Computed values

compound & symmetry & case & theory & remark & binding energy of an extra zinc atom to the host lattice [eV] \\
\hline
Hf1 Nb1 O4 & I4$_{1}$md & Zn interstitial ($\mathrm{Zn_{i}}$) & r2SCAN & with one Nb atom pushed out of its site, with the framework broken & -2.48 \\